Simulation summary

We ran DFT-r2SCAN on Sc-doped wurtzite AlN with Sc on 50% of cation sites ((0001)-oriented film at -3% biaxial strain, single Al₂₄Sc₂₄N₄₈ special quasirandom structure) (remark: not checked against measurements) and found that its cell length a is 3.275 angstrom and its lattice parameter c is 5.144 angstrom.

We ran DFT-HSE06 on wurtzite AlN co-doped with Li (2.08% of cation sites) and Si (4.17% of cation sites) (cell and ions relaxed to zero stress, single Al₄₅Si₂LiN₄₈ SQS cell) and found that its open-circuit longitudinal sound velocity along the c axis is 11.07 km s⁻¹.

We ran DFT-HSE06 on a gold-for-hafnium substitution (Au_Hf) in baddeleyite-type hafnium dioxide (total magnetic moment 1 μB for q = -2 and 0 μB for q = -3) (remark: it has rearranged away from the named sites; the carrier changes its orbital on the way; one vibration describes it poorly; the host also self-traps holes; from an extrapolated curve; such barriers missed their lab check, and real ones can be far lower) and found that its classical barrier to hole trapping by the defect in charge state -3, from configuration-coordinate curves is 0.14 eV.

When the reaction RhCp(CO)2* → Rh(CO)2* + (Cp)* on Rh(111) precovered with 3.8 NH per nm² (A = 1.57 nm²) is calculated with RPBE//rev-vdW-DF2 (remark: DFT didn't follow the whole path), the forward activation barrier from the adsorbed reactant is 0.98 eV and the transition-state energy referenced to the vapour-phase reactant is 0.04 eV.

When thermal ALD of Ir on Ir(111) from Ir(CH2CHCHCH2)Cp, then O2, then H2 (doses: 10 Pa for 2 s then 100 Pa for 10 s then 100 Pa for 10 s, with 5 s purges) is calculated with a mean-field microkinetic model on rev-vdW-DF2 (worse than guessing on published processes) (remark: this model missed its lab check; the model has no sink for the precursor's carbon, so any that stays limits growth; no sign that the precursor is stable; rests on which adsorbates are assumed to crowd each other; the precursor may go on decomposing, so the real window may end far lower; the film may be impure; near this end, the outcome rests on a by-product's vapour pressure, which is very unsure), the high-temperature end of the ALD window for a scan from 50 to 400 °C is 350 °C.

When Zr₂Si (dizirconium silicide) [I4/mcm] (off-stoichiometric, +0.2 at.% Zr) is calculated with r2SCAN + dilute-defect thermodynamics (remark: this method missed its lab check on diffusion in compounds), the Q_eff(V_Zr, ⟂ c, 300 °C) = E_f + E_m is 6.67 eV.

When the reaction CpNi(C3H5)(g) + Si₂H₆(g) → CpNiH(g) + CH₂CHCH₂SiH₂SiH₃(g) is calculated with ωB97M-V//ωB97X-D3(BJ) (remark: not checked against measurements), the transition-state enthalpy relative to the separated reactants at 298 K for the triplet pathway is 99.9 kJ/mol.

We ran DFT-r2SCAN on a boron-for-aluminum substitution (B_Al) in AlN (aluminium nitride) (neutral charge state) and found that its nearest-neighbor B–N distance is 1.66 angstrom, its spring constant for stretching between boron and the closest nitrogen atom is 2.0 eV/Å², its d(B–N) for the 2nd–4th nearest N atoms is 1.68 angstrom and its B–N stretching force constant for the 2nd to 4th nearest N atoms is 0.6 eV/Å².

When the reaction Mo(CO)6 → Mo(CO)5* + CO at a full inhibitor layer of iodoethane (bound by EtI + H* → C2H5* + HI; 4.5 per nm²), less one molecule per cell, on amorphous Al2O3 with 7.2 OH per nm² (1.11 nm² cell, gas at 10 Pa) is calculated with transition-state theory on r2SCAN+rVV10 (remark: not checked against measurements; an unconfirmed saddle; one patch of a glass that a learned potential made; the slab has a lower form; with estimated vibrations), the Arrhenius E_a of the reaction from the adsorbed state at 250 °C is 1.33 eV, the log₁₀ of the Arrhenius prefactor for the surface reaction starting from the adsorbed state, in s⁻¹, at 250 °C is 12.1, the log10 of the first-order rate constant for reaction of the adsorbed species, in s⁻¹, at 250 °C is -0.7, the log k_b (base 10, backward reaction, s⁻¹) at 250 °C is 9.7 and the log10 of the reactive uptake coefficient at 250 °C is -12.5.

We ran RPBE//r2SCAN+rVV10 on the reaction Al* + 3 F* + 3 H(Me2amd)(g) → Al vacancy + Al(Me2amd)3(g) + 3 HF(g) (Me2amd = N,N'-dimethylacetamidinate) at a top Al atom (originally bonded to 4 F and 2 O) on amorphous-phase AlOF (reconstructed surface, 1.39 nm² cell) (remark: r2SCAN+rVV10 missed its lab check on which materials etch; one site of one small amorphous model) and found that its net reaction energy per atom removed is 4.59 eV.

We ran r2SCAN+rVV10 on the reaction MoOF4 → MoF4* + O* at a full inhibitor layer of acetylacetone (enol) (bound by Hacac → C5H7O2* + ½ H2; 2.7 per nm²), less one molecule per cell, on clean W(110) (supercell area of 1.48 nm²) and found that its reacting Mo-O distance at the transition state is 2.28 angstrom, its reacting Mo-W distance at the transition state is 2.43 angstrom and its reacting O-W distance at the transition state is 2.02 angstrom.

When an interstitial iridium atom (Irᵢ) in 4H-carborundum [P6₃mc] (spin state with total moment 1 μB for defect charge +2 and 0 μB for defect charge +1, metastable form of the defect at charge +2) is calculated with DFT-r2SCAN (remark: one charge is never the lowest (negative U); such barriers missed their lab check, and real ones can be far lower), the classical barrier to hole trapping by the defect in charge state +1, from configuration-coordinate curves is 0.09 eV and the non-radiative hole-capture barrier by Marcus theory, starting from charge state +1 is 0.09 eV.

We ran DFT-r2SCAN on a Ga atom (bonded to 5 O; 2.92 Å from the defect) at interstitial H (charge +1; as a hydroxyl; nearest metals In at 2.3 Å, Ga at 2.6 Å, In at 2.6 Å, In at 2.7 Å and Ga at 2.9 Å) in amorphous oxide with a metal composition of In:Ga:Zn = 2:2:1 (remark: not checked against measurements; a learned potential made the glass; without the cell's charged background, about 0.2 eV higher per unit of positive charge; with the core hole its sign may differ) and found that its ΔE_B(Ga 1s, initial state) with respect to the pristine-film Ga average is -0.23 eV and its defect-induced initial-state shift in the Ga 1s binding energy of the same atom is -0.05 eV.

We ran DD-PBE0 on HSE06 geometries on a pair made of a phosphorus-for-silicon substitution and a phosphorus-for-silicon substitution (P_Si–P_Si) in low quartz (silicon dioxide) (charge +1, spin 1/2, about C1 symmetry, nucleus: Si with 4 O at 1.60 to 1.64 Å, 3.01 Å from the atom with the most spin) (remark: this charge is never the stable one; the isotropic part lacks core polarization) and found that its A_iso(²⁹Si) is 3.63 MHz and its b(²⁹Si) (A∥ = a + 2b) is -0.79 MHz.

We ran r2SCAN ΔSCF on r2SCAN+rVV10 geometries on a surface Co atom (bonded to 9 Co, and to Si and Cl of the adsorbate; 0.2 Å above the adsorbate-free surface's top heavy atom) beside reacted Si(nPr)Cl3 (split into C3H7ClSi (on Co) and 2 × Cl (on Co)) on clean Co(0001) (at a coverage of 1.19/nm²) (remark: its lab check passed, but had no case like this; other products may be lower; about the mean of a spin-split line) and found that its Co 2p3/2 BE shift from the substrate signal is -0.16 eV, its Co 2p3/2 initial-state shift vs. the substrate line is -0.28 eV and its Co 2p3/2 final-state shift vs. the substrate line is 0.12 eV.

When Sc-doped wurtzite GaN with Sc on 50% of cation sites ((0001)-oriented film at -3% biaxial strain, single Ga₂₄Sc₂₄N₄₈ special quasirandom structure) is calculated with r2SCAN+rVV10 (remark: this method missed its lab check), the ε_∞,⊥ is 5.81 and the ε_∞,∥ is 6.02.

We ran PBE0-D3(BJ)//ωB97X-D3(BJ) on the gas-phase ligand exchange Ir(acac)(CO)2 + Zn(C2H5)2 → Ir(C2H5)(CO)2 + Zn(C2H5)(acac) (acac: acetylacetonate) (remark: not checked against measurements) and found that its heat of reaction ΔH at 298 K is 19.2 kJ/mol.

When the Al-H pair (Al on Cu's site and interstitial H) in Cu [Fm-3m] (108-site supercell, 3.14 Å apart, sharing 3 host neighbours, H beside 6 Cu) is calculated with DFT-r2SCAN, the change in relaxation volume upon pair formation is 0.0 Å³, the maximum displacement d_max of the host atoms is 0.05 angstrom, the q_Bader(Al) is 1.74 e, the shortest aluminum-copper distance is 2.53 angstrom, the offset Δr(Al) from the lattice site is 0.03 angstrom and the q_Bader(H) is -0.28 e.

We ran rev-vdW-DF2//r2SCAN+rVV10 on the etch step (*Si)SiCl3 + H(g) → *Si• + SiHCl3(g) (H• breaking the last Si-Si back bond; once the site has reacted with 2 Cl2) on Cl-terminated Si₀.₅Ge₀.₅(100)-(2×1) surface with one Cl per dimer atom (cell area 1.22 nm²) (remark: r2SCAN+rVV10 missed its lab check on barriers; includes the strain of a crowded layer; one random arrangement of the alloy; other bonds change too; semilocal DFT tends to lower or remove radicals' barriers; the saddle covers only part of the step) and found that its barrier for the reverse step, starting from the adsorbed products is 3.95 eV.

We ran r2SCAN+rVV10 on wurtzite AlN with La on 16.7% of the cation sites ((0001) film at +2% biaxial strain, one quasi-random Al40La8N48 cell, lowest unconstrained path found for polarization reversal in 48 formula units) (remark: not checked against measurements) and found that its polarization switching barrier is 34.8 meV per formula unit.

When ZrO₂ (polar orthorhombic Pca2₁) doped with Tm on 18.8% of the cation sublattice and charge-balanced by vacancies on 4.69% of O sites (zero external stress, one Zr₂₆Tm₆O₆₁ SQS supercell, one domain, index 1 for the long axis and 3 for the polar axis, pointing along P relative to fluorite) is calculated with DFT-r2SCAN (remark: not checked against measurements; the polar phase is strongly distorted), the elastic tensor component C11 is 303 GPa, the elastic tensor component C22 is 385 GPa, the elastic tensor component C33 is 365 GPa, the elastic tensor component C23 is 127 GPa, the elastic tensor component C13 is 82 GPa and the elastic tensor component C12 is 121 GPa.

We ran DFT-r2SCAN on layered hexagonal (held flat) AlN with Zn on 4.17% of the cation sites and Hf on 4.17% of the cation sites (stress-free, one quasi-random Al44Zn2Hf2N48 cell) (remark: the same calculation in HSE06 missed its lab check) and found that its theoretical VBM–CBM gap (counting any defect levels) is 3.6 eV.

When bond breaking in a free CuS molecule to give neutral Cu and S atoms is calculated with r2SCAN-D4//ωB97X-D3(BJ) (remark: not checked against measurements), the BDE at 0 K is 3.18 eV.

We ran LAK on r2SCAN geometries on a Ga atom (bonded to 4 O; 3.77 Å from the defect) at an O vacancy holding one H (charge -1; as H on metal; the missing O was bonded to 1 In, 1 Ga and 2 Zn; nearest metals Zn at 1.9 Å, Zn at 2.1 Å, In at 2.7 Å, Ga at 2.7 Å and Zn at 3.1 Å) in InGaZnO₄ (amorphous) (remark: such values missed their lab check; a learned potential made the glass; metals trap two of the electrons, and in HSE06 such forms are almost never as stable as charge +1) and found that its nuclear quadrupole coupling constant C_Q of ⁷¹Ga is 27.5 MHz.